orthorhombic Sb$_2$TeS$_2$ (Pnma) by r2SCAN+rVV10 → magnetization M 0.00 μB per atom
tetragonal nickel osmium phosphide (Ni$_3$OsP$_2$) (P-4m2), (110) face by RPBE → nitrogen adsorption energy calculated with the RPBE functional -0.58 eV
orthorhombic Zr$_{12}$P$_{13}$Se$_{11}$ (Pmm2) by r²SCAN → V/N 20.1 A^3/atom
tetragonal Y$_2$O$_2$ICl (P4mm), face: (0 0 1) by a learned potential, on slabs that it relaxed and DFT didn't → area-weighted surface energy of the Wulff shape (MLIP-relaxed slabs, no DFT relaxation) 0.33 J m⁻², relative area of the predominant {hkl} family on the equilibrium crystal shape (ECS), from MLIP-optimized slabs without DFT reoptimization 76 %, flatness of the Wulff construction from slabs optimized with a machine-learned interatomic potential and not with DFT 6.76, equilibrium crystal shape (ECS) elongation from MLFF-relaxed slabs without DFT relaxation 1, Wulff particle sphericity Ψ (surface slabs relaxed by a machine-learning force field, not DFT) 0.55, proportion of the equilibrium habit covered by {001} faces, based on MLP-relaxed slabs without DFT re-relaxation 76 %
SiC (Pnnm) by r²SCAN → crystallographic density D$_x$ 3.18 g/cm^3, energy relative to competing phases 40 meV/atom, cohesive energy 6.40 eV atom⁻¹; vs observed: SiC (carborundum): density = 3.17 g/cm³; SiC (phase not stated): cohesive energy = 1230 kJ/mol (enthalpy of atomization)
rhombohedral Na$_2$GeTeO$_6$ (R3) by an optimally tuned hybrid with spin-orbit coupling → calculated energy gap 6.17 eV
K3Lu2Cu3S6 (C2/m) by r²SCAN → crystallographic density D$_x$ 4.54 g/cm^3, energy relative to competing phases 20 meV/atom, cohesive energy 4.36 eV atom⁻¹
tetragonal Ca-Pt-Pb compound Ca$_2$PtPb (P4/mmm) by r²SCAN → V/N 25.1 A^3/atom
rhombohedral nickel rhodium gallium germanide (NiRhGaGe) (R3) by r²SCAN → V/N 13.4 A^3/atom
Ge center in Al$_{38}$Ga$_{10}$N$_{48}$ by HSE (32% exact exchange) with Kumagai-Oba charge correction → depth of the (+/−) level 0.568 eV, effective correlation energy U -0.717 eV, Franck-Condon ionization energy 2.44 eV
trigonal Cs$_2$Al$_2$Sb$_2$O$_7$ (P-3m1) by r²SCAN → crystallographic density D$_x$ 4.41 g/cm^3, energy relative to competing phases -47 meV/atom, cohesive energy 4.90 eV atom⁻¹
trigonal GaAlPSe (0001) surface (P-3m1) by r2SCAN+rVV10 → ionization potential (same functional as the slab calculation) 4.71 eV, E$_{vac}$ − E$_{CBM}$ with the slab's XC functional 3.37 eV
Zr2InCBi (R3m) by r²SCAN → crystallographic density D$_x$ 8.26 g/cm^3, energy relative to competing phases 73 meV/atom, cohesive energy 5.34 eV atom⁻¹, DOS at the Fermi level 0.38 per eV per atom
Bi2O3 (P-3m1) by r2SCAN+rVV10 → magnetization M 0.00 μB per atom
cubic Li-Sc-Au compound LiScAu$_2$ (Fm-3m) by r2SCAN+rVV10 → magnetization M 0.00 μB per atom
TiAsTe (Immm) by r2SCAN+rVV10 → crystallographic density D$_x$ 6.91 g/cm^3, energy relative to competing phases -11 meV/atom, cohesive energy 4.27 eV atom⁻¹, DOS at the Fermi level 0.11 per eV per atom
H$_3$C–Si–O–Si(O)–CH$_3$ surface dimer under +1.5% strain by VASP (PBE, initial state) → left-atom Si 2p core level shift 0.39 eV, Si 2p chemical shift for the right-hand atom 0.46 eV
crystal of ZnTe grown under hydrogen at 10^0 bar, anion share 0.4 and a temperature of 1000 °C, with phosphorus doping of 10^19.8 per cm³ by VASP (PBEsol with hybrid band edges) → log10 p (cm^-3) 19.77, acceptor binding energy 0.0447 eV, decimal logarithm of the compensation charge density in cm⁻³ 18.52, μ − μ$_{sat}$ 0.289 eV
rock-salt ZnO by r²SCAN → formation energy -1.53 eV atom⁻¹; vs observed: ZnO (zincite, P63mc): formation enthalpy = -348.3 kJ/mol (298 K)
tetragonal LiSiBO$_4$ (I-4) by r²SCAN → electronic part of the relative permittivity at the r²SCAN level 2.61
cubic Laves phase LaAl$_2$ (Fd-3m) by r²SCAN → V/N 22.4 A^3/atom
orthorhombic Mg-Ni-Ga compound MgNiGa (Pnma) by a learned potential, which relaxed it where DFT didn't → volume of the structure optimised with an ML potential alone 15.07 A^3/atom, MLIP formation energy of the MLIP-relaxed structure -0.315 eV atom⁻¹, energy above hull (E$_{hull}$) from relaxation with only a machine learning interatomic potential 56 meV/atom
Al4Hf3S12 (C2/m) by HSE → calculated smallest valence-to-conduction band separation at the same k-point 2.26 eV
Au(100)/MgO/NiO heterostructure at a strain of +1.5% by our DFT code (PBE) → workfunction 4.66 eV, ordering energy E$_{order}$ 121 meV, film force per width F/w 5.53 N/m, interfacial work of separation 0.457 J m⁻²